Crystal	Space group	Case	Method	Remark	Result
CaPtSi (calcium platinum silicide)	#198	tin substituting for silicon (Sn(Si)), substitution level 1/16	hybrid DFT (HSE06)	-	substitution energy 0.82 eV
intermetallic Ag₄Cu(001) surface	#15	film 6.9 angstroms in thickness	DFT (LDA)	doubtful: it includes the strain energy of another functional's geometry	γ_surf 1.39 J m⁻²
Ga4Al4N7P	Pm	Si substituting for Al (site 1 of 4), 1 in 8	hybrid DFT (HSE06)	-	theoretical largest energy gap near the Fermi level 0.396 eV; theoretical HOMO-LUMO energy gap ΔE_HL 0.000 eV
Ga₄N₂PAs	#8	neutral arsenic interstitial (Asᵢ), 32-atom supercell	DFT (r2SCAN)	-	N(E) within ~0.4 eV of E_F 0.155 states/eV per atom
NaCuMnSe₂ (sodium copper manganese selenide)	#8	bromine substituting for selenium (Br(Se)) (next to 1 Cu and 3 Mn), substitution level 1/12	DFT (r2SCAN)	-	lattice parameter a 7.029 Å; length of lattice vector b 4.097 Å; lattice parameter c 7.315 Å; relative change in mean atomic volume 1.464 %
SnGe₅ (tin germanide)	#8	indium substituting for tin (In(Sn)), substitution level 1/6	DFT (LDA)	doubtful: it includes the strain energy of another functional's geometry	substitution energy 0.30 eV
tetragonal hafnia(101) surface	-	film 8.8 angstroms in thickness	hybrid DFT (HSE06)	-	γ_surf 1.20 J m⁻²
Sc₄GeTe₄	#12	iodine substituting for tellurium (I(Te)) (4-fold site), substitution level 1/24	DFT (r2SCAN)	-	substitution energy -0.21 eV
intermetallic Au₂InSn₃	#187	-	DFT (r2SCAN)	-	lattice parameter a 4.383 Å; lattice parameter c 18.02 Å
HfSn₃S₆Se₂	#156	-	HSE06+D3(BJ)	-	theoretical largest energy gap near the Fermi level 1.180 eV; theoretical HOMO-LUMO energy gap ΔE_HL 1.180 eV
BaPdAg2In4	R-3m	-	optPBE-vdW	-	theoretical E_g 0.00 eV
Fe5Pt4Pd	P4/mmm	(110) surface, 5.7 Å film	hybrid DFT (HSE06)	doubtful: it includes the strain energy of another functional's geometry	γ_surf 1.96 J m⁻²
intermetallic SrAu₂ZnGa	#119	-	TM	-	N(E) within ~0.4 eV of E_F 0.470 states/eV per atom
BaScAuTe3	P21/m	-	DFT (PBEsol)	-	compression modulus 37 GPa
Ni2Cu7	P-31m	neutral Cu vacancy (next to 10 Cu and 2 Ni), 27-atom cell, Ni-rich	DFT (r2SCAN)	-	ΔE_f 1.26 eV
CaLaAgTe3	P21/m	(110) surface, 7.7 Å film	DFT (LDA)	-	electron affinity χ 3.68 eV
intermetallic Ta₃Ru₄Al	#123	-	DFT (PBEsol)	-	elastic tensor component C33 352.3 GPa; elastic tensor component C44 96.91 GPa; Poisson's ratio ν_H in the Hill approximation 0.326; longitudinal sound speed in the polycrystalline material 5.376 km s⁻¹; transverse acoustic velocity v_T in polycrystalline form 2.732 km s⁻¹; Debye temperature derived from elastic moduli 370.0 K
Y₃BiTe₂ (yttrium bismuth telluride)	#12	-	HISS	-	theoretical E_g 0.00 eV
intermetallic LaY₄	#166	neutral lanthanum interstitial (Laᵢ), Y-rich environment, 35 atoms per supercell	hybrid DFT (HSE06)	doubtful: it includes the strain energy of another functional's geometry	ΔE_f 1.53 eV
NaZn2GaO4	I-42m	-	DFT (PBEsol)	-	mass per unit volume 4.848 g/cm³; ⟨d_NN⟩ 1.936 Å; lattice parameter a 4.830 Å; lattice parameter c 8.443 Å; average nearest-neighbor distance around Zn (CN = 4) 1.988 Å
Cd3HgTe4	P3m1	(11-20) surface, 11.5 Å film	DFT (PBEsol)	-	ionisation energy 5.23 eV
intermetallic BaAu₂(110) surface	#141	film 4.7 angstroms in thickness	DFT (r2SCAN)	-	theoretical E_g 0.00 eV
CdZn₂Se₂Te(112̄0) surface	#156	film 6.3 angstroms in thickness	rev-vdW-DF2	-	ionisation energy 5.57 eV
InGaS₂ (indium gallium sulfide)	#8	2D sheet, N = 3 layers	HSE06+D3	-	cleavage energy 0.27 J m⁻²
TlSe-type InGaTe₂	#140	cobalt substituting for gallium (Co(Ga)), substitution level 1/8	hybrid DFT (HSE06)	doubtful: the moment doesn't fit the electron count, so bands are partly filled on this k-mesh	theoretical HOMO-LUMO energy gap ΔE_HL 0.000 eV; net spin magnetisation per cell 3.25 Bohr magnetons; largest local spin magnetic moment μ_spin 2.571 Bohr magnetons
NaRuF₆ (sodium ruthenium fluoride)	#148	iron substituting for ruthenium (Fe(Ru)), substitution level 1/4	DFT (PBEsol)	-	mean distance between the dopant and its 6 nearest neighbours 1.756 Å; relative change in mean atomic volume -3.170 %
InGa₂AlS₆ (indium gallium aluminum sulfide)	#15	-	DFT (PBEsol)	-	Debye temperature derived from elastic moduli 355.5 K
Zr₆B₂CS₃	#12	-	r2SCAN+SOC	-	N(E) within ~0.4 eV of E_F 0.319 states/eV per atom
WMn₂Si (tungsten manganese silicide)	#225	-	DFT (r2SCAN)	doubtful: it includes the strain energy of another functional's geometry	E_f -0.13 eV/atom
Rh₄Zn₃Sb (rhodium zinc antimonide)	#139	(100) facet, film 8.6 angstroms in thickness	DFT (PBEsol)	-	theoretical E_g 0.00 eV
Sc2AlSi2	C2/m	-	DFT (PBEsol)	-	N(E) within ~0.4 eV of E_F 0.474 states/eV per atom
intermetallic VFe₁₄Ir	#65	-	DFT (PBEsol)	doubtful	N(E) within ~0.4 eV of E_F 0.834 states/eV per atom; spin polarisation in the vicinity of the Fermi level 15.10 %; largest local spin magnetic moment μ_spin 2.434 Bohr magnetons